Calculations on the gas-phase reaction Mo(PF3)3 → Mo(PF3)2 + PF3 with ωB97M-V//PBE0-D3(BJ) (remark: this method missed its lab check; a ground state's spin is unsure) yield a bond dissociation enthalpy at 298 K of 243.4 kJ/mol, a Gibbs energy of reaction at 298 K and 1 bar of 181 kJ/mol, a Gibbs energy of reaction at 500 K and 1 bar of 136 kJ/mol and a Gibbs energy of reaction at 700 K and 1 bar of 92 kJ/mol.

With ωB97M-V//PBE0-D3(BJ), we obtain for the gas-phase reaction Zn(NMe2)(OiPr) → Zn(OiPr) + NMe2 (remark: not checked against measurements) a bond dissociation enthalpy at 298 K of 280.6 kJ/mol, a Gibbs energy of reaction at 298 K and 1 bar of 230 kJ/mol, a Gibbs energy of reaction at 500 K and 1 bar of 193 kJ/mol and a Gibbs energy of reaction at 700 K and 1 bar of 157 kJ/mol.

Calculations on the gas-phase reaction InCl2(OMe) → InCl(OMe) + Cl with CCSD(T)//PBE0-D3(BJ) (remark: not checked against measurements) yield a bond dissociation enthalpy at 298 K of 358.5 kJ/mol.

Calculations on the gas-phase reaction BiBr → Bi + Br with r²SCAN-D4//PBE0-D3(BJ) (remark: not checked against measurements; spin-orbit coupling is treated only roughly) yield a bond dissociation enthalpy at 298 K of 259.1 kJ/mol.

Calculations on the gas-phase reaction Li(hfac) → Li + hfac (hfac: hexafluoroacetylacetonato) with r²SCAN-D4//PBE0-D3(BJ) (remark: not checked against measurements) yield a bond dissociation enthalpy at 298 K of 522.4 kJ/mol.

Calculations on the gas-phase reaction GeF2(OH)2 → GeF(OH)2 + F with PBE0-D3(BJ) yield a bond dissociation enthalpy at 298 K of 510.9 kJ/mol and a reaction entropy at 298 K and 1 bar of 144 J/(mol K).

With r²SCAN-D4//PBE0-D3(BJ), we obtain for the gas-phase reaction InCl(NH2)2 → InCl(NH2) + NH2 (remark: not checked against measurements) a bond dissociation enthalpy at 298 K of 269.6 kJ/mol.

With CCSD(T)//PBE0-D3(BJ), we obtain for the gas-phase reaction SnF4(SMe2) → SnF4 + Me2S (remark: not checked against measurements) a bond dissociation enthalpy at 298 K of 89.8 kJ/mol.

With CCSD(T)//PBE0-D3(BJ), we obtain for the gas-phase reaction TeMe(NEt2) → TeMe + NEt2 (remark: not checked against measurements; spin-orbit coupling is treated only roughly) a bond dissociation enthalpy at 298 K of 172.5 kJ/mol.

With r²SCAN-D4//PBE0-D3(BJ), we obtain for the gas-phase reaction PH2(NHMe) → PH2 + NHMe (remark: not checked against measurements) a bond dissociation enthalpy at 298 K of 273.5 kJ/mol.

With PBE0-D3(BJ), we obtain for the gas-phase reaction CI → C + I a bond dissociation enthalpy at 298 K of 282.2 kJ/mol and a reaction entropy at 298 K and 1 bar of 100 J/(mol K).

Calculations on the gas-phase reaction InCpMe2 → InCpMe + Me with r²SCAN-D4//PBE0-D3(BJ) (remark: not checked against measurements) yield a bond dissociation enthalpy at 298 K of 221.5 kJ/mol.

Calculations on the gas-phase reaction Ni(acnac)2 → Ni(acnac) + acnac (acnac: 4-methylamino-3-penten-2-onato) with PBE0-D3(BJ) (remark: not checked against measurements; a ground state's spin is unsure) yield a bond dissociation enthalpy at 298 K of 358.7 kJ/mol and a reaction entropy at 298 K and 1 bar of 209 J/(mol K).

Calculations on the gas-phase reaction ZrCp(OMe)3 → ZrCp(OMe)2 + OMe with ωB97M(2)//PBE0-D3(BJ) (remark: not checked against measurements) yield a bond dissociation enthalpy at 298 K of 444.8 kJ/mol.

With PBE0-D3(BJ), we obtain for the gas-phase reaction SiCl3(hmds) → SiCl3 + hmds (hmds: bis(trimethylsilyl)amido) (remark: not checked against measurements) a bond dissociation enthalpy at 298 K of 451.6 kJ/mol and a reaction entropy at 298 K and 1 bar of 225 J/(mol K).

With CCSD(T)//PBE0-D3(BJ), we obtain for the gas-phase reaction Rh(EtCp)(chd) → Rh(EtCp) + chd (chd: 1,3-cyclohexadiene) (remark: not checked against measurements) a bond dissociation enthalpy at 298 K of 364.2 kJ/mol.